Simulation summary

We ran r2SCAN on GaInTe2 (space group P-6m2) and found that its density is 5.27 g/cm³ and its cohesive energy is 2.89 eV/atom. When Rh11Sm2 (space group P-3m1) is calculated with PBE, the density is 10.97 g/cm³, the energy above competing phases is 78 meV/atom and the states at Fermi level is 1.60 per eV per atom.